crystal	symmetry	theory	mean separation ⟨d⟩ between bromine and its 6 closest neighbors [angstrom]
Na4Ag2BrCl5	Cmmm	DFT (r2SCAN)	2.844